Computed values

HISS predicts that the (010) surface of ScAgSe2 (space group P212121) (9.8 Å film) has a calculated band gap of 2.76 eV.
HSEsol predicts that MgCd₂ZnS₃Te (space group Pm, monoclinic) has a calculated band gap of 2.05 eV.
HSE06 gives TiNbCN (space group I4₁md, tetragonal) a calculated band gap of 0.00 eV.
HISS predicts that a (112̄0) slab of Li₂BaSrSb₂ (space group P3̄m1, trigonal) (thickness t = 12.1 Å) has a calculated band gap of 1.72 eV.
LDA predicts that PbInGaO₄ (space group Imma, orthorhombic) has a calculated band gap of 1.51 eV.
PBE0 gives Cu2TiF6 (space group P-31m) a calculated band gap of 3.38 eV.
HSE06 gives a (001) slab of ScZr₂Fe (around 8 Å in thickness, indices relative to the ordered structure's axes, outermost Fe exchanged for Mn) a calculated band gap of 0.00 eV.
HSEsol predicts that the (11-20) surface of TiV3C2P2 (space group P3m1) (6.1 Å film) has a calculated band gap of 0.00 eV.
optB88-vdW gives Ga5N3SeS2 (space group Pmm2) a calculated band gap of 0.00 eV.
HSE06 predicts that a (110) slab of MgSbSe₂Br (around 11 Å in thickness, indices relative to the ordered structure's axes, outermost Br exchanged for I) has a calculated band gap of 2.26 eV.
HSE06 predicts that Cu₂SiSe₃ (space group Cmc2₁, orthorhombic) has a calculated band gap of 1.78 eV.
HSE06 predicts that a (112̄0) slab of TaVCrC₂ (space group R3m, rhombohedral) (thickness t = 4.5 Å) has a calculated band gap of 0.00 eV.
PBEsol gives BaVAsO6 (space group P312) a calculated band gap of 1.41 eV.
LDA gives the (110) surface of LaScPd2 (space group P4/mmm) (4.8 Å film) a calculated band gap of 0.00 eV.
HSE12 predicts that In₂Sb₄O₈BrCl (space group I4/mmm, tetragonal) has a calculated band gap of 2.04 eV.
HSE06 predicts that the (010) surface of MgSn5Te6 (space group C2/m) (19.8 Å film) has a calculated band gap of 0.62 eV.
HSE06 predicts that CaMn₂Bi₂ (space group P2₁/m, monoclinic) (remark: not the ground state) has a calculated band gap of 0.00 eV.
HSE06 predicts that a (001) slab of SrCa₂Ir (space group Cmcm, orthorhombic) (thickness t = 9.2 Å) has a calculated band gap of 0.00 eV.
rev-vdW-DF2+U+SOC gives HoTl₃ (space group Pm3̄m, cubic) a calculated band gap of 0.00 eV.
HSE06 gives a (100) slab of ScAgGa (space group Immm, orthorhombic) (thickness t = 6.7 Å) a calculated band gap of 0.00 eV.
HSE06 gives SrAlO₃ (space group Pm3̄m, cubic) a calculated band gap of 0.00 eV.
mBEEF predicts that a (100) slab of NpPd₂Ge₂ (space group I4/mmm, tetragonal) (thickness t = 8.2 Å) has a calculated band gap of 0.00 eV.
PBEsol predicts that a (101̄0) slab of MnHfSb₂ (space group P3̄m1, trigonal) (thickness t = 13.7 Å) has a calculated band gap of 0.00 eV.
HSE06 gives a (110) slab of Y₃Pt₂Ni (parent-cubic {110} orientation, with a thickness of about 12 Å) a calculated band gap of 0.00 eV.